Calculated properties

ωB97X-D3(BJ) predicts that gaseous CuBr2⁻ (singlet, anion of: copper dibromide) has a distance between the central Cu atom and a coordinating Br atom of 2.277 Å and a Br-Cu-Br bond angle of 180 °.